Calculated properties

formula; case; method; remark; result
Ir (fcc) sigma-9 (114)[1-10] symmetric tilt boundary containing H; area per solute atom of 1.25 nm²; DFT-r2SCAN; "not checked against measurements; the parted cell's thin grains changed as it relaxed"; free-surface segregation energy from an interstitial site in bulk Ir (negative if bound) (solute at its most stable site on either fracture surface) -1.76 eV
interfacial C in the Ir(111)/two-layer graphene coincidence supercell; solute density one per 0.83 nm², 13:16 coincidence cell, 13.9° rotation, graphene strained by -0.5% and -0.5%; r²SCAN+rVV10; "not checked against measurements; an idealized interface, with no sites tried inside the graphene; may not be fully relaxed"; free-surface segregation energy from an interstitial site in bulk Ir (negative if bound) (solute on the Ir fracture surface) -2.44 eV